DFT results

r²SCAN predicts that Nb2Rh3Pd3 (Pmmm) has a mean atomic volume of 14.8 A^3/atom. r²SCAN gives CaScPt2Zn2 (P-3m1) a dNN(Pt–Zn) of 2.51 angstrom, a dNN(Sc–Pt) of 2.89 angstrom and a dNN(Ca–Zn) of 3.23 angstrom. r²SCAN predicts that AmNi2GeP (I4mm) has an E_f of -0.77 eV/atom. r²SCAN predicts that Fe2Pt5Al (Pbam) has a magnetic moment of 0.00 μB per atom. r2SCAN+rVV10 shifted to the HSE06 gap gives Na3LuBr6 (P-31c) a direct optical absorption onset E_onset at 1 μm⁻¹ of 5.88 eV, a computed onset energy in excess of the band gap Eg of 0.04 eV, a direct optical absorption onset E_onset at 10 μm⁻¹ of 5.96 eV, an absorption coefficient at 589 nm from direct transitions of 0.00 per μm and a theoretical maximum power conversion efficiency of a 0.5 μm thick solar cell from direct absorption of 0.0 %. r²SCAN gives LaRhBi (P-62m) a maximum ρλ over the transport axes of 65.1 ×10⁻¹⁶ Ω m². r²SCAN gives SrYPt2Ga2 (P-3m1) a 400–700 nm absorption cross section per volume of a sphere in water in the small-particle limit of 29 μm²/μm³ and a 700–1350 nm absorption cross section per volume of a sphere in water in the small-particle limit of 4.9 μm²/μm³. r²SCAN predicts that Ni9Sn2Te (P4/mmm) has a mean Bader atomic volume of nickel of 11.6 Å^3, a mean Bader atomic volume of tin of 14.9 Å^3 and a mean Bader atomic volume of tellurium of 17.5 Å^3. r²SCAN predicts that WMnCo (Imma) has a maximum ρλ over the transport axes of 14.1 ×10⁻¹⁶ Ω m². r²SCAN predicts that Ni6GaAs (P4/mmm) has a mean Bader charge on nickel atoms of -0.05 e, a mean Bader charge on gallium atoms of 0.45 e and a mean Bader charge on arsenic atoms of -0.12 e. r²SCAN predicts that BaPtAl2 (R-3m) has a density of states at the Fermi energy including spin-orbit interaction of 0.54 per eV per atom. r2SCAN+rVV10 shifted to the HSE06 gap gives LuInI6 (C2) a long-wavelength limit of the optical refractive index n∞ of 2.21, a high-frequency dielectric constant of 4.89, a refractive index n (λ = 589 nm) of 2.38, a long-wavelength birefringence of 0.060, a Δn(589 nm) of 0.110 and a direct optical absorption onset E_onset at 1 μm⁻¹ of 2.60 eV.